Simulation summary

Crystal; System; Theory; Remark; Greatest recoil energy of any of the slab's F atoms [eV]
surface-fluorinated monoclinic HfO2(-111) (F areal density 18.3 nm⁻²); one impact of a neutral 50 eV Kr atom, polar angle 0°, aim 0.1 Å from highest Hf, trajectory clearing F at 1.8 Å above the top by 0.54 Å and Hf at the top by 0.10 Å, T_slab = 0 K; r2SCAN molecular dynamics; one trajectory, not a mean; 19.83